Ni<sub>3</sub>Cu<sub>4</sub> (space group I4/mmm, no. 139), at 16 GPa
functional: PBEsol
electronic density of states near the Fermi level (within about 0.2 eV): 0.843 states/eV per atom
degree of spin polarisation around E<sub>F</sub>: -37.90 %
highest spin magnetic moment among all atomic sites: 0.354 μB

ordered Sn<sub>0.5</sub>Ge<sub>0.5</sub> (space group P2/c, no. 13)
functional: r2SCAN
cell volume per atom: 23 Å³/atom

FePtCo<sub>6</sub> (space group P4/mmm, no. 123)
functional: LAK
electronic density of states near the Fermi level (within about 0.2 eV): 0.689 states/eV per atom
degree of spin polarisation around E<sub>F</sub>: -69.15 %
highest spin magnetic moment among all atomic sites: 2.863 μB

ZrTi<sub>2</sub>Si<sub>2</sub>Ge (space group Cmmm, no. 65), at 5 GPa
functional: PBE
a-axis length: 3.727 Å
b: 4.445 Å
cell length c: 11.35 Å
density: 5.577 g cm⁻³
mean nearest-neighbour (NN) spacing: 2.611 Å
minimum distance from Zr to its nearest neighbors: 2.745 Å